DFT results

Calculations on Zr4HfSc (#71) with r2SCAN yield an absorption cross section per unit volume of a small sphere in water from 400 to 700 nm of 9.9 μm²/μm³ and an absorption cross section per unit volume of a small sphere in water from 700 to 1350 nm of 5.2 μm²/μm³.
Calculations on Zn6Au3Ag2 (#65) with r2SCAN yield an absorption cross section per unit volume of a small sphere in water from 400 to 700 nm of 13 μm²/μm³ and an absorption cross section per unit volume of a small sphere in water from 700 to 1350 nm of 2.9 μm²/μm³.
Calculations on AuPtBaSb2 (#11) with r²SCAN+rVV10 yield an absorption cross section per unit volume of a small sphere in water from 400 to 700 nm of 19 μm²/μm³ and an absorption cross section per unit volume of a small sphere in water from 700 to 1350 nm of 7.9 μm²/μm³.
With r2SCAN, we obtain for CaGaAs (Pnma) an absorption cross section per unit volume of a small sphere in water from 400 to 700 nm of 8.2 μm²/μm³ and an absorption cross section per unit volume of a small sphere in water from 700 to 1350 nm of 4.2 μm²/μm³.